## amorphous InGaZnO4 of low density (4.75 g/cm³), Ga atom (bonded to 4 O; 3.88 Å from the defect) at an O vacancy holding one H (charge +1; as H on metal; the missing O was bonded to 2 Ga and 1 Zn; nearest metals Zn at 2.0 Å, Ga at 2.5 Å, Ga at 3.3 Å, In at 3.6 Å and In at 3.7 Å)
HSE06 on r²SCAN geometries results
remark: such values missed their lab check; a learned potential made the glass; includes a lasting rearrangement of the glass; the sign means little, as η is near 1
⁷¹Ga quadrupolar coupling constant C_Q: 22.1 MHz